DFT results

With DFT (PBEsol), we obtain for Y2In2Se in #166 a ΔEf of -1.0 eV/atom.
Calculations on WNbSi in #59 with PET-MAD-S 1.6 (machine-learned potential) (remark: doubtful: it relaxed to a cell whose proportions differ from the given one's by over 8%) yield a ΔEf of -0.4 eV/atom.